Calculated properties

Task: estimate the r2SCAN+rVV10 result for C₂₁H₁₈O₇ [P1].
Answer: bulk over shear modulus 2.25, longitudinal sound speed 3.60 km/s, transverse sound speed 1.90 km/s, mean sound speed 2.13 km/s, Debye temperature 304 K and minimum lattice thermal conductivity 0.95 W/(m K)

Task: estimate the r²SCAN result for CoCeC₂ [Cc].
Answer: log moment slope with log volume 2.64 and hydrostatic bulk modulus 148 GPa

Q: What does r²SCAN give for Bi₃Sc₅N [P6₃/mcm]?
A: The states at Fermi level with spin-orbit coupling is 0.67 per eV per atom.

Q: What does r²SCAN give for BiRb₃Sb₂O₆ [P-3m1]?
A: The calculated least direct gap with spin-orbit coupling is 1.31 eV.

Task: estimate the r²SCAN result for AlGaMg₄ [Amm2].
Answer: volume 19.9 Å³ per atom

Q: What does r2SCAN+rVV10 give for C₁₆H₁₅ClN₂OS [P-1]?
A: The electrons per atom (filled shells, C 2p) is 2.7, the band centre from the valence band top (filled shells, C 2p) is -4.88 eV, the electrons per atom (filled shells, H 1s) is 0.6, the band centre from the valence band top (filled shells, H 1s) is -5.62 eV, the electrons per atom (filled shells, O 2p) is 4.6 and the band centre from the valence band top (filled shells, O 2p) is -3.80 eV.

Task: estimate the r²SCAN result for HfMgLa₂ [P4/mmm].
Answer: mean Bader charge (La) 0.43 e, mean Bader charge (Mg) -0.23 e and mean Bader charge (Hf) -0.62 e

Task: estimate the r2SCAN shifted to the HSE06 gap result for Pd₃MnO₈ [R-3m].
Answer: refractive index at 589 nm (across c) 2.88 and refractive index at 589 nm (along c) 2.81

Q: What does r²SCAN give for MgZrWO6 [P42nm]?
A: The electrons per atom (filled shells, Zr 4d) is 1.7, the band centre from the valence band top (filled shells, Zr 4d) is -3.58 eV, the electrons per atom (filled shells, W 5d) is 3.0, the band centre from the valence band top (filled shells, W 5d) is -4.66 eV, the electrons per atom (filled shells, O 2p) is 5.0 and the band centre from the valence band top (filled shells, O 2p) is -2.63 eV.

Task: estimate the r²SCAN result for IrRhW₂ [Pmm2].
Answer: states at the Fermi level per eV per atom of its element (W 5d) 0.70, states at the Fermi level per eV per atom of its element (Rh 4d) 0.42 and states at the Fermi level per eV per atom of its element (Ir 5d) 0.39

Task: estimate the r²SCAN result for TiAg₃Br₂F₆ [C2/m].
Answer: states at the Fermi level per eV per atom of its element (Ag 4d) 0.74, states at the Fermi level per eV per atom of its element (Ti 3d) 0.045, states at the Fermi level per eV per atom of its element (Br 4p) 1.01 and states at the Fermi level per eV per atom of its element (F 2p) 0.059

Task: estimate the r²SCAN result for Zn₅Ag₅Ca₂ [Pmmm].
Answer: interband ε2 (3 eV) 4.8 and interband ε2 (5 eV) 5.0

Q: What does r²SCAN give for NpLaO₂Te [Cmcm]?
A: The site moments (Np) is 3.31 μB.

Task: estimate the r²SCAN result for Ti2MoSi2 [P4/mbm].
Answer: nearest neighbours (Si–Si) 2.37 Å, nearest neighbours (Ti–Si) 2.53 Å and nearest neighbours (Mo–Si) 2.56 Å

Q: What does r2SCAN+rVV10 give for UO₂Br₂·3H₂O [P2₁/c]?
A: The nearest neighbours (O–H) is 0.97 Å, the nearest neighbours (U–O) is 1.76 Å and the nearest neighbours (H–Br) is 2.26 Å.

Q: What does r²SCAN give for the 119Sn Mössbauer resonance in BiSn₃Mg₄Ba₂ [P-4m2]?
A: The mean isomer shift against CaSnO3 or SnO2 is 1.96 mm/s.